Computed values

Within PBEsol, Ni5InP (P4/mmm) is found to have an electron-phonon-coupling-weighted log-average phonon energy of 18.8 meV and a λ⟨ω²⟩ of 49 meV².

Within PBEsol, KAuGeH (P3m1) is found to have an electron-phonon-coupling-weighted log-average phonon energy of 6.1 meV, an intrinsic London penetration depth of 58 nm, a superconducting coherence length in the clean limit of 583 nm, a superconducting gap variation over the Fermi surface of 36 % and a λ⟨ω²⟩ of 109 meV².

TiNb2Mo (F-43m) was studied in PBEsol, where its electron-phonon-coupling-weighted log-average phonon energy equals 15.0 meV, its intrinsic London penetration depth equals 39 nm, its superconducting coherence length in the clean limit equals 17 nm, its superconducting gap variation over the Fermi surface equals 16 % and its λ⟨ω²⟩ equals 407 meV².

Within PBEsol, Ni3In2Se2 shandite is found to have an electron-phonon-coupling-weighted log-average phonon energy of 13.0 meV and a λ⟨ω²⟩ of 93 meV².

Within PBEsol, BaCuSi (P63/mmc) is found to have an electron-phonon-coupling-weighted log-average phonon energy of 13.5 meV, an intrinsic London penetration depth of 53 nm, a superconducting coherence length in the clean limit of 504 nm, a superconducting gap variation over the Fermi surface of 63 % and a λ⟨ω²⟩ of 165 meV².

Within PBEsol, Rh2CuH3 (P-3m1) is found to have an electron-phonon-coupling-weighted log-average phonon energy of 28.2 meV, an intrinsic London penetration depth of 43 nm, a superconducting coherence length in the clean limit of 2258 nm and a λ⟨ω²⟩ of 871 meV².

Sc3BeAl3Ge2 (P-62m) was studied in PBEsol, where its electron-phonon-coupling-weighted log-average phonon energy equals 25.1 meV and its λ⟨ω²⟩ equals 233 meV².

Within PBEsol, Cu3TiSe4 (P-43m) is found to have an electron-phonon-coupling-weighted log-average phonon energy of 12.6 meV, an intrinsic London penetration depth of 103 nm, a superconducting coherence length in the clean limit of 227 nm and a λ⟨ω²⟩ of 189 meV².